Simulation summary

[DFT (r2SCAN)] Zn8Ga4TaSb3N16 [P1, No. 1], (1-20) facet: surface energy = 1.32 J m⁻²
[r²SCAN+U] TiVSbO6 [P-421m, No. 113]: shear modulus of elasticity = 108 GPa, Young's modulus of elasticity = 279 GPa
[r²SCAN+rVV10] Ag4Ga3AlTe8 [P-4, No. 81], (102) facet: surface energy = 0.45 J m⁻²
[DFT (r2SCAN)] Y3Pd2 [P4/mbm, No. 127], (301) facet: WF = 3.13 eV
[r²SCAN, with faces that a learned potential relaxed and DFT didn't] KIr4Zn2As2 [P4/mmm, No. 123]: E_form of a 5 nm particle from MLFF-relaxed slabs not re-relaxed in DFT = -0.138 eV atom⁻¹
[r²SCAN+rVV10] KNa2BiTe3 [P213], (111) surface (remark: may be polar): surface energy = 0.38 J m⁻²
[r²SCAN+U] Fe8Sb2O15 [R32, No. 155], (0001) facet: surface energy = 0.02 J m⁻²
[DFT (r2SCAN)] Ba5V3O12F [P63/m], (0001) surface: ionisation energy = 5.57 eV